{"compound": "orthorhombic B3PN2", "space_group": "Cmcm", "method": "DFT (LDA)", "remark": "doubtful: it includes the strain energy of another functional's geometry", "excess enthalpy over a mechanical mixture of P63/mmc BN and P63/mmc BP [meV/atom]": 259.2}
{"compound": "orthorhombic B3P2N", "space_group": "Cmcm", "method": "DFT (LDA)", "remark": "doubtful: it includes the strain energy of another functional's geometry", "excess enthalpy over a mechanical mixture of P63/mmc BN and P63/mmc BP [meV/atom]": 132.3}